First-principles data

RbInTe (space group Pnma, orthorhombic) was studied in rev-vdW-DF2, where its E_form equals -0.6 eV atom⁻¹.
BaCa2(AsO4)2 (space group C2/c, monoclinic) was studied in r²SCAN+rVV10, where its E_form equals -2.5 eV atom⁻¹.
Ni4SiP (space group Pnma, orthorhombic) was studied in r2SCAN, where its E_form equals -0.5 eV atom⁻¹.
Within HSE06, AgCd2AlSe4 (space group I-42m, tetragonal) is found to have an E_form of -0.8 eV atom⁻¹.